Simulation summary

## CCHCHCCHC(C)O(a) → CCHCHCCHCO(a) + C(a) on the rhodium (211) surface
optB88-vdW//rev-vdW-DF2 results
remark: the same calculation in rev-vdW-DF2 missed its lab check
Ea from the adsorbed reactant: 0.75 eV

## the reaction Al(CH3)Cl* → AlCl* + CH3* on Al-terminated γ-TiAl(110)
rev-vdW-DF2 results
remark: this method missed its lab check
Ea from the adsorbed reactant: 0.41 eV

## bond scission of adsorbed CH2CO that gives CH2C* and O* on cobalt (0001)
r²SCAN+rVV10//rev-vdW-DF2 results
remark: the same calculation in rev-vdW-DF2 missed its lab check
Ea from the adsorbed reactant: 0.75 eV
apparent activation barrier, referenced to the gas-phase reactant: -0.71 eV

## the reaction Ti(cyclo[CCHCHCHCH])* → Ti* + cyclo[CCHCHCHCH]* on Si-terminated C54-TiSi2(111) precovered with 8.8 Si per nm², 1.36 nm² cell
optB88-vdW//rev-vdW-DF2 results
remark: the same calculation in rev-vdW-DF2 missed its lab check on clean surfaces' barriers; the surface itself rearranges; the saddle is mainly another motion than the bond's breaking
Ea from the adsorbed reactant: 2.79 eV
reverse activation barrier from the separately adsorbed products: 0.92 eV
transition-state energy relative to that on the clean surface, both referenced to the gas phase: -0.05 eV

## the reaction CH3O* → HCHO* + H* on Ru(0001)
RPBE//rev-vdW-DF2 results
Ea from the adsorbed reactant: 0.81 eV

## reaction cyclo[CCHCH2CHCHCHCHCH]* → CHCHCHCHCHCH2CHC* on Al-terminated θ-CuAl2(001)
RPBE//rev-vdW-DF2 results
Ea from the adsorbed reactant: 1.22 eV

## the reaction CH2CHCHCH2* → CH2CHCCH2* + H* on Ir(211)
r²SCAN+rVV10//rev-vdW-DF2 results
remark: the same calculation in rev-vdW-DF2 missed its lab check
Ea from the adsorbed reactant: 0.78 eV
apparent activation barrier, referenced to the gas-phase reactant: -3.02 eV

## the reaction SiH2I* → SiH2* + I* on Si-terminated Mo3Si(110)
r²SCAN+rVV10//rev-vdW-DF2 results
remark: the same calculation in rev-vdW-DF2 missed its lab check
Ea from the adsorbed reactant: 0.23 eV

## reaction Co(iPr-amd)* → Co(CH3CH(CH3)NC(CH2)NCH(CH3)CH3)* + H* on Si-terminated CoSi2(111), iPr-amd: N,N'-diisopropylacetamidinate
optB88-vdW//rev-vdW-DF2 results
remark: the same calculation in rev-vdW-DF2 missed its lab check
Ea from the adsorbed reactant: 1.75 eV

## elementary step CHOH* + * → COH* + H* on tetragonal WSi2(112) with Si termination
RPBE//rev-vdW-DF2 results
remark: the surface itself rearranges
Ea from the adsorbed reactant: 1.16 eV

## CH3OH(a) → CH3(a) + OH(a) at the Si-terminated NbSi2(10-12) surface
optB88-vdW//rev-vdW-DF2 results
remark: the same calculation in rev-vdW-DF2 missed its lab check; a structure isn't fully relaxed; a lower path, on which other bonds change too, may exist
Ea from the adsorbed reactant: 0.83 eV
apparent activation barrier, referenced to the gas-phase reactant: 0.20 eV

## the reaction Ti(N(CH3)2)2Cl2* → Ti(N(CH3)2)Cl2* + N(CH3)2* on N/Ti-terminated TiN(100)
rev-vdW-DF2 results
remark: this method missed its lab check
Ea from the adsorbed reactant: 1.63 eV
apparent activation barrier, referenced to the gas-phase reactant: -1.75 eV

## the reaction Pt(PF3)3* → Pt(PF3)2* + PF3* on Si-terminated PtSi(011) (axes b < a < c)
RPBE//rev-vdW-DF2 results
Ea from the adsorbed reactant: 0.34 eV

## reaction MoO2(acac)2* → MoO2(acac)* + acac* on Mo(110) precovered with 9.1 H per nm², 1.75 nm² cell, acac: acetylacetonate
optB88-vdW//rev-vdW-DF2 results
remark: the same calculation in rev-vdW-DF2 missed its lab check on clean surfaces' barriers; the barrier may be too high, as the path starts above the reactants' lowest state; the path may rise further; only an estimate, as no saddle converged
Ea from the adsorbed reactant: 1.35 eV
apparent activation barrier, referenced to the gas-phase reactant: -4.24 eV

## dissociation of adsorbed CH2CCHCCH2 into adsorbed CH2CCHCCH and H on the Al/Ni-terminated NiAl(110) surface
r²SCAN+rVV10//rev-vdW-DF2 results
remark: the same calculation in rev-vdW-DF2 missed its lab check
Ea from the adsorbed reactant: 1.07 eV

## the reaction CH3C(C)CH* → CH3CCH* + C* on Al/Sc-terminated Al3Sc(111)
RPBE//rev-vdW-DF2 results
Ea from the adsorbed reactant: 1.67 eV

## bond scission of adsorbed CH2CHCHC that gives CHCHCHC* and H* on tungsten (110)
RPBE//rev-vdW-DF2 results
Ea from the adsorbed reactant: 0.27 eV

## the reaction Co(iPr-amd)2* → Co(CH3CH(CH3)NC(CH3)NC(CH3)CH3)(iPr-amd)* + H* on Co/Si-terminated CoSi(100), iPr-amd: N,N'-diisopropylacetamidinate
r²SCAN+rVV10//rev-vdW-DF2 results
remark: the same calculation in rev-vdW-DF2 missed its lab check; the energy of spin polarization is rev-vdW-DF2's; close to its periodic image, so may depend on the cell's size; may be bound too weakly, as this method favours another spin; the slab's lower magnetic state isn't used
Ea from the adsorbed reactant: 0.84 eV

## reaction CH3CHCH(a) → CH3CCH(a) + H(a) on RhSi(011) in the MnP structure with Si termination (axes b < a < c)
optB88-vdW//rev-vdW-DF2 results
remark: the same calculation in rev-vdW-DF2 missed its lab check
Ea from the adsorbed reactant: 1.17 eV

## elementary step CH3C(C)CH3* → CH3C(C)CH2* + H* on β-Mo2N(001) (Mo/N termination)
rev-vdW-DF2 results
remark: this method missed its lab check
Ea from the adsorbed reactant: 0.68 eV

## dissociation of adsorbed Ta(CH3O)2N into adsorbed Ta(CH3O)2 and adsorbed N on the N-terminated (10-11) surface of ε-TaN
RPBE//rev-vdW-DF2 results
Ea from the adsorbed reactant: 1.36 eV

## reaction Al(CH3)2(Cp)* → Al(CH3)(Cp)* + CH3* on Al-terminated Al3Ta(110)
optB88-vdW//rev-vdW-DF2 results
remark: the same calculation in rev-vdW-DF2 missed its lab check; only an estimate, as no saddle converged
Ea from the adsorbed reactant: 0.69 eV
apparent activation barrier, referenced to the gas-phase reactant: -0.79 eV

## the reaction SiHCH2CHCH2* → CH2CHCH2* + SiH* on Ni-terminated δ-Ni2Si(100) (axes b < a < c)
rev-vdW-DF2 results
remark: this method missed its lab check
Ea from the adsorbed reactant: 0.66 eV

## reaction Ru(Me-amd)2* → Ru(CH3NC(CH3)NCH2)(Me-amd)* + H* on Al-terminated RuAl(100), Me-amd: N,N'-dimethylacetamidinate
optB88-vdW//rev-vdW-DF2 results
remark: the same calculation in rev-vdW-DF2 missed its lab check; the barrier may be too low, as DFT didn't follow the whole path
Ea from the adsorbed reactant: 1.37 eV